[ωB97M-V/SMD//B3LYP-D4] transition state 2 of the aqueous Si(OH)3-NH2 + HCl reaction (Si-N cleavage, silicon nitride cluster model), 3 further explicit waters, etchant at 1 mol/L, its parts already together, associative path; at this point: Si-N breaks: Wiberg bond index of the Si–N bond to the leaving group = 0.16, IAO charge on the central Si atom = 1.76 e, leaving N atom charge (IAO) = -0.83 e
[r2SCAN with HSE06 band edges] 3C-SiC (F-43m), interstitial As (remark: a lower state may be missing; a further charge may be stable): lower limit of the stable charge states = 0.00 e
[ωB97M-V//ωB97X-D3(BJ)] gaseous GeMe2(OPh), name: dimethyl(phenoxo)germanium (remark: not checked against measurements): first adiabatic ionization energy = 6.37 eV
[transition-state theory on r2SCAN+rVV10] clean TiSi2(001) with the C54 structure, reaction MoO2Cl2 → MoO2Cl* + Cl* at a full inhibitor layer of butanal (bound by butanal → C4H7O* + H*; 3.8 per nm²), less one molecule per cell,, 1.57 nm² surface unit cell, gas-phase pressure of 10 Pa (remark: not checked against measurements; an unconfirmed saddle; the inhibitors move aside, over an unknown barrier; the slab has a lower form; with estimated vibrations): Arrhenius activation energy at 400 °C, relative to the adsorbed state = 0.95 eV, log10(A / s⁻¹) for the reaction from the adsorbed state at 400 °C = 13.2, log10 of the rate constant from the adsorbed state in s⁻¹ at 400 °C = 6.1, log10 of the forward rate per site in s⁻¹ at 400 °C, ignoring the reverse reaction = 4.2